Computed values

HSE06@PBE gives γ-Mg$_2$SiO$_4$ a calculated band-gap energy of 7.06 eV. Experiment gives Mg2SiO4 (forsterite, olivine, Pnma) a band gap of 8.8 eV (approximate).